Calculated properties

Task: estimate the LAK on r2SCAN geometries result for the metal atom (of those within 4 Å) whose 1s level changes most at interstitial H (charge +1) in amorphous InGaZnO4 of low density (5.53 g/cm³) (remark: such values missed their lab check; a learned potential made the glass; some sites aren't minima in HSE06; some sites include a lasting rearrangement of the glass).
Answer: size of the quadrupole coupling C_Q of ⁶⁷Zn (mean over 13 sites where that is Zn) 27.7 MHz, size of the quadrupole coupling C_Q of ⁶⁷Zn (lowest of 13 sites where that is Zn) 10.9 MHz, size of the quadrupole coupling C_Q of ⁶⁷Zn (highest of 13 sites where that is Zn) 56.7 MHz and scatter (1σ) of the size of the quadrupole coupling C_Q of ⁶⁷Zn (over 13 sites where that is Zn) 11.7 MHz

Task: estimate the LAK on r2SCAN geometries result for the nearest metal to an H on metal at an O vacancy holding one H (charge -1; with two electrons trapped on metals) in amorphous indium gallium zinc oxide with an atomic ratio of In:Ga:Zn = 2:1:2 (remark: such values missed their lab check; a learned potential made the glass; some sites may ionize in a larger cell; most sites are probably less stable than at charge +1).
Answer: size of the quadrupole coupling C_Q of ⁶⁷Zn (mean over 7 sites where that is Zn) 24.6 MHz, size of the quadrupole coupling C_Q of ⁶⁷Zn (lowest of 7 sites where that is Zn) 7.6 MHz, size of the quadrupole coupling C_Q of ⁶⁷Zn (highest of 7 sites where that is Zn) 31.7 MHz and scatter (1σ) of the size of the quadrupole coupling C_Q of ⁶⁷Zn (over 7 sites where that is Zn) 9.6 MHz

Task: estimate the LAK on r2SCAN geometries result for the metal atom (of those within 4 Å) whose 1s level changes most at interstitial H (charge +1) in amorphous indium gallium zinc oxide with an atomic ratio of In:Ga:Zn = 1:3:2 (remark: such values missed their lab check; a learned potential made the glass; some sites include a lasting rearrangement of the glass).
Answer: size of the quadrupole coupling C_Q of ⁶⁷Zn (mean over 15 sites where that is Zn) 28.5 MHz, size of the quadrupole coupling C_Q of ⁶⁷Zn (lowest of 15 sites where that is Zn) 16.5 MHz, size of the quadrupole coupling C_Q of ⁶⁷Zn (highest of 15 sites where that is Zn) 52.7 MHz, scatter (1σ) of the size of the quadrupole coupling C_Q of ⁶⁷Zn (over 15 sites where that is Zn) 11.2 MHz, size of the quadrupole coupling C_Q of ⁷¹Ga (mean over 15 sites where that is Ga) 17.5 MHz and size of the quadrupole coupling C_Q of ⁷¹Ga (lowest of 15 sites where that is Ga) 5.7 MHz

Q: What does LAK on r2SCAN geometries give for the nearest metal to an H on metal at an O vacancy holding one H (charge -1; with two electrons trapped on metals) in amorphous In-Zn-O with In:Zn = 1:1 (remark: such values missed their lab check; a learned potential made the glass; most sites may ionize in a larger cell; some sites aren't minima in HSE06; most sites are probably less stable than at charge +1)?
A: The size of the quadrupole coupling C_Q of ⁶⁷Zn (mean over 12 sites where that is Zn) is 22.9 MHz, the size of the quadrupole coupling C_Q of ⁶⁷Zn (lowest of 12 sites where that is Zn) is 8.4 MHz, the size of the quadrupole coupling C_Q of ⁶⁷Zn (highest of 12 sites where that is Zn) is 55.6 MHz and the scatter (1σ) of the size of the quadrupole coupling C_Q of ⁶⁷Zn (over 12 sites where that is Zn) is 13.5 MHz.

Task: estimate the LAK on r2SCAN geometries result for a metal with a share of the trapped electrons at an O vacancy (charge 0) in amorphous In-Ga-Zn oxide (In:Ga:Zn = 1:3:6) (remark: such values missed their lab check; a learned potential made the glass; some sites may ionize in a larger cell; some sites include a lasting rearrangement of the glass).
Answer: size of the quadrupole coupling C_Q of ⁶⁷Zn (mean over 24 sites where that is Zn) 21.8 MHz, size of the quadrupole coupling C_Q of ⁶⁷Zn (lowest of 24 sites where that is Zn) 9.3 MHz, size of the quadrupole coupling C_Q of ⁶⁷Zn (highest of 24 sites where that is Zn) 50.8 MHz, scatter (1σ) of the size of the quadrupole coupling C_Q of ⁶⁷Zn (over 24 sites where that is Zn) 10.2 MHz, size of the quadrupole coupling C_Q of ⁷¹Ga (mean over 31 sites where that is Ga) 20.9 MHz and size of the quadrupole coupling C_Q of ⁷¹Ga (lowest of 31 sites where that is Ga) 5.3 MHz

Task: estimate the HSE06 on r2SCAN geometries result for a metal with a share of the trapped electrons at interstitial H (charge -1; with two electrons trapped on metals) in amorphous indium gallium zinc oxide with an atomic ratio of In:Ga:Zn = 2:3:1 (remark: such values missed their lab check; a learned potential made the glass; some sites may ionize in a larger cell; some sites include a lasting rearrangement of the glass; most sites are probably less stable than at charge +1).
Answer: size of the quadrupole coupling C_Q of ⁶⁷Zn (mean over 4 sites where that is Zn) 15.8 MHz, size of the quadrupole coupling C_Q of ⁶⁷Zn (lowest of 4 sites where that is Zn) 9.8 MHz, size of the quadrupole coupling C_Q of ⁶⁷Zn (highest of 4 sites where that is Zn) 23.5 MHz and scatter (1σ) of the size of the quadrupole coupling C_Q of ⁶⁷Zn (over 4 sites where that is Zn) 5.9 MHz

Q: What does LAK on r2SCAN geometries give for a metal with a share of the trapped electrons at interstitial H (charge -1; with two electrons trapped on metals) in amorphous In-Zn-O with In:Zn = 1:2 (remark: such values missed their lab check; a learned potential made the glass; most sites may ionize in a larger cell; most sites include a lasting rearrangement of the glass; most sites are probably less stable than at charge +1)?
A: The size of the quadrupole coupling C_Q of ⁶⁷Zn (mean over 16 sites where that is Zn) is 20.0 MHz, the size of the quadrupole coupling C_Q of ⁶⁷Zn (lowest of 16 sites where that is Zn) is 11.3 MHz, the size of the quadrupole coupling C_Q of ⁶⁷Zn (highest of 16 sites where that is Zn) is 42.1 MHz and the scatter (1σ) of the size of the quadrupole coupling C_Q of ⁶⁷Zn (over 16 sites where that is Zn) is 7.2 MHz.